Computed values

Within DFT (PBEsol), the (110) surface of MnPdGa2 (P4/mmm) (7.9 Å film) is found to have a calculated band gap of 0.0 eV.
Neutral interstitial antimony (Sb_{i}) in In3Al3P4Sb2 (P1) (48-atom host supercell) was studied in DFT (PBEsol) (remark: doubtful), where its net spin moment of the cell equals 0.228 μB and its largest spin moment on one atom equals 0.035 μB.
Within r²SCAN+D3(BJ), a sheet of Nb2MoTe6 (C2/m) (1 layer) is found to have a cleavage energy of 0.4 J/m².
Within HISS, ScRh6Ga5 intermetallic (Cmmm) is found to have a density of states within about 0.4 eV of the Fermi level of 0.227 states/eV per atom.
Within DFT (PBEsol), a (110) thin film of Zr8Sn intermetallic (around 14 Å thick, {100} surface in the parent cubic setting, substitutional Hf on the outermost Zr sites) is found to have a density of states within about 0.2 eV of the Fermi level of 1.611 states/eV per atom.
D019 Co3Pt(0001) (P6_3/mmc) (6.1 Å thin film) was studied in DFT (r2SCAN), where its work function equals 4.9 eV.
Within hybrid DFT (HSE06), a neutral hafnium vacancy defect (VHf) (site 3 of 3) in hafnium tantalum niobium carbide Hf3Ta3NbC7 (P1) (28-atom host supercell, chemical potentials taken from the elemental phases) (remark: doubtful: it includes the strain energy of another functional's geometry) is found to have a defect formation energy of 6.8 eV.
Within PBEsol+DMFT, a (10-10) slab of Nb2CoNi3 intermetallic (P6_3/mmc) (4.1 Å thin film) is found to have a largest lasting moment of a d shell in the paramagnet of 0.434 μB, a largest instantaneous moment of a d shell of 1.776 μB and a mass enhancement of the quasiparticles of 1.497.
A (110) slab of Nb4VMn5 intermetallic (P4/mmm) (8.5 Å thin film) was studied in DFT (r2SCAN) (remark: doubtful), where its net moment equals 0.5 μB per atom.
Within BEEF-vdW, a (110) film of K2NaZnF6 (about 9 Å thick, with Br for the outermost F) (remark: doubtful) is found to have a work function of 6.6 eV.
Within AM05, the (11-20) surface of MgCuAs (P3m1) (4.1 Å film) is found to have an ionization potential of 4.5 eV.
V2FePt3 intermetallic (Cmmm) was studied in PBEsol+DMFT (remark: not the ground state), where its largest lasting moment of a d shell in the paramagnet equals 1.835 μB, its largest instantaneous moment of a d shell equals 2.427 μB and its mass enhancement of the quasiparticles equals 2.461.
A neutral barium vacancy defect (VBa) in barium yttrium copper germanide BaYCu2Ge2 (P-3m1) (24-atom host supercell) was studied in optB88-vdW, where its density of states within about 0.4 eV of the Fermi level equals 0.473 states/eV per atom.
Within DFT (PBEsol), a titanium-for-tungsten substitution (Ti_{W}) (next to 6 V and 2 W) in V3W5 intermetallic (Im-3m) (on 1 of 20 sublattice sites) is found to have a density of states within about 0.4 eV of the Fermi level of 0.759 states/eV per atom.
Within TM, neutral antisite gallium on the silicon sublattice (GaSi) (site 3 of 3) in strontium platinum gallium silicide Sr2Pt3GaSi4 (P-4m2) (30-atom host supercell) is found to have a density of states within about 0.4 eV of the Fermi level of 0.374 states/eV per atom.
Mn3Fe6Si2Ge (Immm) was studied in PET-OMat-S (machine-learned potential), where its energy of formation equals -0.3 eV per atom.
Within DFT (r2SCAN), a chlorine-for-selenium substitution (ClSe) in Cu2PdGeSe4 (I-42m) (on 1 of 16 sublattice sites) is found to have a substitution energy of -0.4 eV.
I substituting for Se (site 4 of 6) in Sn2Ge2Se3Te (Pm) (1 in 12) was studied in hybrid DFT (HSE06), where its calculated widest gap near the Fermi level equals 0.885 eV and its calculated gap between filled and empty levels equals 0.000 eV.
Mo3WReS9Te (Cm) was studied in r²SCAN+D3(BJ), where its mean distance from Mo to its 4 nearest neighbours equals 2.406 Å and its mean distance from W to its 4 nearest neighbours equals 2.397 Å.
Within PET-OMAD-S (machine-learned potential), Ba2CaB2Se2S4 (P-1) is found to have a shear modulus (Hill average) of 17.19 GPa, a Young's modulus (Hill average) of 44.77 GPa, a highest zone-centre vibration of the computed cell of 852.2 cm⁻¹, an energy of mixing from Ba2CaB2S6 and Ba2CaB2Se6 in the C2/m structure of 3.469 meV/atom, a Poisson's ratio (Hill average) of 0.302 and a longitudinal speed of sound in a polycrystal of 3.968 km/s.
Within HSE06+D3, an isolated sheet of ZrSe2 (zirconium diselenide) (R-3m) (4-layer slab) is found to have a mean distance to the nearest neighbour of 2.684 Å, a height between the outermost atoms of 22.68 Å and a mean spacing of the layers of 6.518 Å.
Au substituting for Pt (site 2 of 2) in NbPt3 (Pmmn) (1 in 24) was studied in DFT (PBEsol), where its substitution energy equals 0.8 eV.
A (010) slab of ruthenium bismuth antimonide RuBiSb (P2_1/c) (10.2 Å thin film) was studied in DFT (r2SCAN), where its calculated band gap equals 0.0 eV.
A chlorine-for-carbon substitution (ClC) in alpha-tantalum hemicarbide (doped with 25% chlorine) was studied in WC, where its density of states within about 0.4 eV of the Fermi level equals 0.472 states/eV per atom.